Calculated properties

Compound; Space group; experiment; Method; Density [g/cm³]; Energy above competing phases [meV/atom]; Cohesive energy [eV/atom]; States at Fermi level [per eV per atom]
Fe3Si; #139; Fe3Si (Fm-3m): density 7.24 g/cm³ (X-ray); r2SCAN; 7.03; 6; 4.86; 0.41